{"formula": "PtPd5 (100) surface", "sg": "C2/m", "case": "6.7 Å thin film", "xc": "HSE06", "work function φ [eV]": 5.48}
{"formula": "Y2Pt6P", "sg": "C2/m", "xc": "SG4", "electronic DOS in a window of about ±0.4 eV centered on the Fermi energy [states/eV per atom]": 0.383}
{"formula": "RbVBr3 (10-10) surface", "sg": "P6_3/mmc", "case": "12.7 Å thin film", "xc": "PBEsol", "VBM depth below vacuum [eV]": 2.62}
{"formula": "Hf2ZrSnS8", "sg": "C2/m", "xc": "r2SCAN+rVV10", "enthalpy of formation [eV/atom]": -1.50}
{"formula": "AlBiS2 (010) surface", "sg": "P2/c", "case": "10.5 Å thin film", "xc": "TASK", "remark": "doubtful", "work function φ [eV]": 4.96}
{"formula": "Ga4Al4NP7", "sg": "P1", "case": "indium-on-gallium substitution (InGa) (site 1 of 4), 1 in every 8 substituted", "xc": "PBEsol", "remark": "doubtful: it relaxed to a cell whose proportions differ from the given one's by over 8%", "energy of substitution [eV]": 0.65}
{"formula": "BeHg2Te3", "sg": "Cmc21", "xc": "r2SCAN", "average electron effective mass [m0]": 0.07}
{"formula": "RbHSeO4", "sg": "P1", "case": "fluorine-on-oxygen substitution (FO) (site 5 of 12), 8.33% F-doped", "xc": "DD-PBE0", "computed energy of the lowest unoccupied state relative to the highest occupied state [eV]": 4.598, "total spin magnetic moment of the cell [μ_B]": 1, "max. atomic spin moment m_s [μ_B]": 0.233}
{"formula": "CaInN", "sg": "P4/nmm", "case": "neutral Ca vacancy, 24-atom cell, from the pure elements", "xc": "mBEEF", "remark": "doubtful: it includes the strain energy of another functional's geometry", "formation energy [eV]": 5.16}
{"formula": "Se3S5", "sg": "P1", "xc": "PBEsol+D3(BJ)", "remark": "doubtful", "reciprocal of the direction-averaged inverse hole effective mass [m0]": 0.286}
{"formula": "PdAgZn2 (110) surface", "sg": "Fm-3m", "case": "10.8 Å thin film", "xc": "rev-vdW-DF2", "remark": "doubtful: it includes the strain energy of another functional's geometry", "E_surf [J m-2]": 1.17}
{"formula": "ordered Sr0.5Ca0.5Te2", "sg": "P4/nbm", "xc": "SCAN0", "computed bandgap [eV]": 1.67}